Computed values

Within LAK on r2SCAN geometries, an O atom (bonded to 1 In and 3 Zn; 3.47 Å from the defect) at an O vacancy holding one H (charge -1; as H on metal; the missing O was bonded to 1 In and 3 Zn; nearest metals Ga at 1.5 Å, In at 1.8 Å, Zn at 2.5 Å, Zn at 2.6 Å and Zn at 3.3 Å) in amorphous phase of In-Ga-Zn-O with 1:1:4 cation stoichiometry (remark: such values missed their lab check; a learned potential made the glass; metals trap two of the electrons, and in HSE06 such forms are almost never as stable as charge +1) is found to have a quadrupole coupling C_Q of ¹⁷O of -1.67 MHz.

Within HSE06 on r2SCAN geometries, an O atom (bonded to 1 In and 3 Zn; 2.68 Å from the defect) at interstitial H (charge -1; as H on metal; nearest metals Ga at 1.6 Å, Zn at 2.1 Å, Zn at 3.0 Å, In at 3.2 Å and Zn at 3.3 Å) in amorphous phase of In-Ga-Zn-O with 1:1:2 cation stoichiometry (remark: such values missed their lab check; a learned potential made the glass; usually not the lowest form at this charge; includes a lasting rearrangement of the glass) is found to have a quadrupole coupling C_Q of ¹⁷O of 3.73 MHz.

An O atom (of a hydroxyl; neighbours Zn at 1.99 Å (which has 4 O), Zn at 2.09 Å (4 O), Zn at 2.10 Å (4 O); H at 0.968 Å; 0.97 Å from the defect) at interstitial H (charge +1; as a hydroxyl; nearest metals Zn at 2.4 Å, Zn at 2.6 Å, Zn at 2.6 Å, Zn at 3.0 Å and Ga at 3.0 Å) in amorphous Ga-Zn oxide (Ga:Zn = 1:5) was studied in LAK on r2SCAN geometries (remark: such values missed their lab check; a learned potential made the glass), where its quadrupole coupling C_Q of ¹⁷O equals -6.97 MHz and its field-gradient asymmetry η equals 0.12.

Within HSE06 on r2SCAN geometries, an O atom (bonded to 3 In and 1 Zn; 2.53 Å from the defect) at interstitial H (charge +1; as a hydroxyl; nearest metals Zn at 2.4 Å, In at 2.5 Å, In at 2.6 Å, In at 2.7 Å and In at 2.7 Å) in amorphous phase of In-Ga-Zn-O with 4:1:1 cation stoichiometry (remark: such values missed their lab check; a learned potential made the glass) is found to have a quadrupole coupling C_Q of ¹⁷O of 4.10 MHz.

An O atom (bonded to 1 In and 2 Ga; 3.87 Å from the defect) at an O vacancy (charge +2; the missing O was bonded to 1 In and 2 Ga; nearest metals In at 1.9 Å, Ga at 2.0 Å, Ga at 2.1 Å, In at 3.3 Å and In at 3.4 Å) in amorphous In-Ga oxide (In:Ga = 1:2) was studied in r²SCAN (remark: such values missed their lab check; a learned potential made the glass; includes a lasting rearrangement of the glass), where its quadrupole coupling C_Q of ¹⁷O equals 5.76 MHz and its field-gradient asymmetry η equals 0.40.

An O atom (bonded to 1 Ga and 3 Zn; 3.83 Å from the defect) at interstitial H (charge -1; as a hydroxyl; nearest metals Ga at 2.5 Å, Ga at 2.5 Å, Ga at 2.8 Å, Ga at 2.9 Å and In at 3.0 Å) in amorphous InGaZnO4 was studied in r²SCAN (remark: such values missed their lab check; a learned potential made the glass; metals trap two of the electrons, and in HSE06 such forms are almost never as stable as charge +1; includes a lasting rearrangement of the glass; the sign means little, as η is near 1), where its quadrupole coupling C_Q of ¹⁷O equals -2.79 MHz and its field-gradient asymmetry η equals 0.93.

Within LAK on r2SCAN geometries, an O atom (bonded to 2 In and 1 Ga; 2.58 Å from the defect) at an O vacancy holding one H (charge -1; as H on metal; the missing O was bonded to 1 In and 2 Ga; nearest metals Ga at 1.8 Å, Ga at 2.0 Å, Ga at 2.8 Å, In at 3.0 Å and Zn at 3.3 Å) in amorphous phase of In-Ga-Zn-O with 1:3:2 cation stoichiometry (remark: such values missed their lab check; a learned potential made the glass; metals trap two of the electrons, and in HSE06 such forms are almost never as stable as charge +1; includes a lasting rearrangement of the glass) is found to have a quadrupole coupling C_Q of ¹⁷O of 5.60 MHz.

Within LAK on r2SCAN geometries, an O atom (bonded to 2 In and 1 Ga; 2.95 Å from the defect) at an O vacancy holding one H (charge +1; as H on metal; the missing O was bonded to 1 In, 1 Ga and 2 Zn; nearest metals Ga at 1.8 Å, Zn at 2.0 Å, Zn at 2.4 Å, In at 2.6 Å and Zn at 3.5 Å) in amorphous phase of In-Ga-Zn-O with 2:1:3 cation stoichiometry (remark: such values missed their lab check; a learned potential made the glass; the sign means little, as η is near 1) is found to have a quadrupole coupling C_Q of ¹⁷O of -3.97 MHz.

An O atom (bonded to 2 In, 1 Ga and 1 Zn; to 2 In and 1 Ga without the defect; 3.61 Å from the defect) at interstitial H (charge -1; as a hydroxyl; nearest metals In at 2.3 Å, In at 2.5 Å, Zn at 2.5 Å, In at 2.6 Å and In at 2.8 Å) in amorphous phase of In-Ga-Zn-O with 4:2:3 cation stoichiometry was studied in r²SCAN (remark: such values missed their lab check; a learned potential made the glass; metals trap two of the electrons, and in HSE06 such forms are almost never as stable as charge +1), where its quadrupole coupling C_Q of ¹⁷O equals 2.54 MHz and its field-gradient asymmetry η equals 0.82.

An O atom (bonded to 2 In and 2 Zn; to 1 In and 2 Zn without the defect; 3.71 Å from the defect) at interstitial H (charge -1; as a hydroxyl; nearest metals Zn at 2.6 Å, In at 2.7 Å, In at 2.7 Å, In at 2.8 Å and Zn at 3.0 Å) in amorphous phase of In-Ga-Zn-O with 2:1:2 cation stoichiometry was studied in LAK on r2SCAN geometries (remark: such values missed their lab check; a learned potential made the glass; metals trap two of the electrons, and in HSE06 such forms are almost never as stable as charge +1; includes a lasting rearrangement of the glass), where its quadrupole coupling C_Q of ¹⁷O equals 3.68 MHz.

Within LAK on r2SCAN geometries, an O atom (bonded to 2 Ga and 1 Zn; 3.58 Å from the defect) at interstitial H (charge -1; as a hydroxyl; nearest metals Ga at 2.4 Å, Zn at 2.4 Å, Ga at 2.7 Å, Ga at 2.9 Å and Ga at 2.9 Å) in amorphous Ga-Zn mixed oxide with a molar Ga-to-Zn ratio of 2:1 (remark: such values missed their lab check; a learned potential made the glass; metals trap two of the electrons, and in HSE06 such forms are almost never as stable as charge +1; includes a lasting rearrangement of the glass; the sign means little, as η is near 1) is found to have a quadrupole coupling C_Q of ¹⁷O of -5.33 MHz.

An O atom (bonded to 3 Ga at 1.90 to 2.00 Å) in amorphous form of Ga2O3 (pristine, quenched model 1) was studied in r2SCAN with semicore states (remark: such values missed their lab check; a learned potential made the glass), where its quadrupole coupling C_Q of ¹⁷O equals 5.55 MHz.

Within HSE06 on r2SCAN geometries, an O atom (bonded to 3 In at 2.05 to 2.25 Å) in amorphous form of In2O3 (pristine, quenched model 4) (remark: such values missed their lab check; a learned potential made the glass) is found to have a quadrupole coupling C_Q of ¹⁷O of 4.18 MHz.

An O atom (bonded to 1 In, 1 Ga and 1 Zn; 2.66 Å from the defect) at an O vacancy holding two H (charge +2; as one H on metal and a hydroxyl; the missing O was bonded to 2 Ga and 1 Zn; nearest metals Ga at 1.8 Å, Ga at 1.9 Å, Zn at 2.1 Å, Ga at 2.5 Å and Ga at 3.7 Å) in amorphous phase of In-Ga-Zn-O with 2:1:1 cation stoichiometry was studied in LAK on r2SCAN geometries (remark: such values missed their lab check; a learned potential made the glass), where its quadrupole coupling C_Q of ¹⁷O equals 5.09 MHz.

An O atom (bonded to 2 In, 1 Ga and 1 Zn; 3.52 Å from the defect) at an O vacancy (charge 0; the missing O was bonded to 4 In; nearest metals In at 1.8 Å, In at 2.2 Å, In at 2.3 Å, In at 2.5 Å and In at 3.7 Å) in amorphous phase of In-Ga-Zn-O with 5:1:3 cation stoichiometry was studied in r²SCAN (remark: such values missed their lab check; a learned potential made the glass), where its quadrupole coupling C_Q of ¹⁷O equals 2.16 MHz and its field-gradient asymmetry η equals 0.28.

Within r²SCAN, an O atom (bonded to 1 In and 2 Ga; 2.92 Å from the defect) at interstitial H (charge -1; as a hydroxyl; nearest metals Ga at 2.4 Å, In at 2.6 Å, Ga at 2.9 Å, Ga at 3.0 Å and Ga at 3.1 Å) in amorphous In-Ga mixed oxide with a molar In-to-Ga ratio of 1:1 (remark: such values missed their lab check; a learned potential made the glass; metals trap two of the electrons, and in HSE06 such forms are almost never as stable as charge +1; includes a lasting rearrangement of the glass) is found to have a quadrupole coupling C_Q of ¹⁷O of 5.74 MHz and a field-gradient asymmetry η of 0.46.

Within LAK on r2SCAN geometries, an O atom (bonded to 1 Ga and 2 Zn; to 2 Ga and 2 Zn without the defect; 2.70 Å from the defect) at an O vacancy holding two H (charge 0; as two H on metals; the missing O was bonded to 2 Ga and 1 Zn; nearest metals Ga at 1.8 Å, Zn at 2.0 Å, Zn at 2.5 Å, Zn at 2.6 Å and Zn at 3.5 Å) in amorphous Ga-Zn mixed oxide with a molar Ga-to-Zn ratio of 1:2 (remark: such values missed their lab check; a learned potential made the glass; includes a lasting rearrangement of the glass; the sign means little, as η is near 1) is found to have a quadrupole coupling C_Q of ¹⁷O of 4.04 MHz.

Within HSE06 on r2SCAN geometries, an O atom (bonded to 2 In and 1 Zn at 1.90 to 2.12 Å) in amorphous In-Zn oxide (In:Zn = 2:1) (defect-free, quenched sample 2) (remark: such values missed their lab check; a learned potential made the glass) is found to have a quadrupole coupling C_Q of ¹⁷O of 2.84 MHz.

An O atom (bonded to 4 In; 2.70 Å from the defect) at interstitial H (charge -1; as a hydroxyl; nearest metals In at 2.3 Å, In at 2.4 Å, In at 2.4 Å, In at 2.8 Å and In at 2.9 Å) in amorphous In-Ga-Zn oxide (In:Ga:Zn = 3:1:2) was studied in LAK on r2SCAN geometries (remark: such values missed their lab check; a learned potential made the glass; it may ionize in a larger cell; metals trap two of the electrons, and in HSE06 such forms are almost never as stable as charge +1), where its quadrupole coupling C_Q of ¹⁷O equals -1.18 MHz.

Within HSE06 on r2SCAN geometries, an O atom (bonded to 4 Zn; 3.55 Å from the defect) at an O vacancy holding one H (charge +1; as H on metal; the missing O was bonded to 1 In and 3 Zn; nearest metals Zn at 1.9 Å, Zn at 2.0 Å, In at 2.3 Å, Zn at 2.4 Å and Zn at 3.1 Å) in amorphous In-Zn mixed oxide with a molar In-to-Zn ratio of 1:3 (remark: such values missed their lab check; a learned potential made the glass) is found to have a quadrupole coupling C_Q of ¹⁷O of 0.95 MHz.

An O atom (bonded to 2 In and 1 Zn; 3.39 Å from the defect) at an O vacancy (charge 0; the missing O was bonded to 2 In and 1 Ga; nearest metals In at 1.7 Å, In at 1.8 Å, Ga at 2.2 Å, In at 3.6 Å and Zn at 3.8 Å) in amorphous phase of In-Ga-Zn-O with 10:1:1 cation stoichiometry was studied in LAK on r2SCAN geometries (remark: such values missed their lab check; a learned potential made the glass; it may ionize in a larger cell), where its quadrupole coupling C_Q of ¹⁷O equals 5.01 MHz.

Within LAK on r2SCAN geometries, an O atom (bonded to 2 In and 1 Ga; 2.62 Å from the defect) at interstitial H (charge +1; as a hydroxyl; nearest metals Ga at 2.3 Å, Zn at 2.5 Å, Zn at 2.9 Å, In at 3.0 Å and In at 3.1 Å) in amorphous phase of In-Ga-Zn-O with 2:2:1 cation stoichiometry (remark: such values missed their lab check; a learned potential made the glass) is found to have a quadrupole coupling C_Q of ¹⁷O of -3.44 MHz.

An O atom (bonded to 1 In and 2 Ga; 2.84 Å from the defect) at an O vacancy holding one H (charge -1; as H on metal; the missing O was bonded to 3 In and 1 Ga; nearest metals Ga at 1.3 Å, In at 1.7 Å, In at 2.6 Å, In at 2.6 Å and In at 3.7 Å) in amorphous In-Ga mixed oxide with a molar In-to-Ga ratio of 3:1 was studied in HSE06 on r2SCAN geometries (remark: such values missed their lab check; a learned potential made the glass; metals trap two of the electrons, and in HSE06 such forms are almost never as stable as charge +1), where its quadrupole coupling C_Q of ¹⁷O equals 5.88 MHz.

Within r²SCAN, an O atom (bonded to 1 In and 2 Ga; 2.46 Å from the defect) at an O vacancy holding two H (charge +2; as one H on metal and a hydroxyl; the missing O was bonded to 1 In and 3 Ga; nearest metals Ga at 1.9 Å, Ga at 2.2 Å, Ga at 2.3 Å, In at 2.5 Å and Ga at 3.6 Å) in amorphous In-Ga mixed oxide with a molar In-to-Ga ratio of 1:5 (remark: such values missed their lab check; a learned potential made the glass) is found to have a quadrupole coupling C_Q of ¹⁷O of 5.12 MHz and a field-gradient asymmetry η of 0.28.

Within LAK on r2SCAN geometries, an O atom (bonded to 2 In and 2 Zn; 3.26 Å from the defect) at interstitial H (charge +1; as a hydroxyl; nearest metals Zn at 2.3 Å, In at 2.6 Å, In at 2.8 Å, In at 2.9 Å and Zn at 3.2 Å) in amorphous In-Zn mixed oxide with a molar In-to-Zn ratio of 1:2 (remark: such values missed their lab check; a learned potential made the glass; the sign means little, as η is near 1) is found to have a quadrupole coupling C_Q of ¹⁷O of 1.62 MHz.

An O atom (bonded to 2 In and 1 Zn; 3.07 Å from the defect) at an O vacancy (charge +2; the missing O was bonded to 4 In; nearest metals In at 1.8 Å, In at 2.3 Å, In at 2.7 Å, In at 2.7 Å and In at 3.4 Å) in amorphous In-Zn mixed oxide with a molar In-to-Zn ratio of 1:1 was studied in LAK on r2SCAN geometries (remark: such values missed their lab check; a learned potential made the glass; the structure isn't a minimum in HSE06; includes a lasting rearrangement of the glass), where its quadrupole coupling C_Q of ¹⁷O equals 5.46 MHz.

An O atom (bonded to 4 In at 2.07 to 2.28 Å) in amorphous In-Zn mixed oxide with a molar In-to-Zn ratio of 5:1 (pristine, quenched model 2) was studied in LAK on r2SCAN geometries (remark: such values missed their lab check; a learned potential made the glass), where its quadrupole coupling C_Q of ¹⁷O equals 3.58 MHz.

An O atom (bonded to 1 In and 2 Zn; to 1 In and 3 Zn without the defect; 3.11 Å from the defect) at interstitial H (charge -1; as a hydroxyl; nearest metals Zn at 2.4 Å, Zn at 2.7 Å, In at 2.7 Å, In at 2.7 Å and In at 2.8 Å) in amorphous In-Ga-Zn oxide (In:Ga:Zn = 1:3:6) was studied in HSE06 on r2SCAN geometries (remark: such values missed their lab check; a learned potential made the glass; metals trap two of the electrons, and in HSE06 such forms are almost never as stable as charge +1; includes a lasting rearrangement of the glass), where its quadrupole coupling C_Q of ¹⁷O equals 4.54 MHz.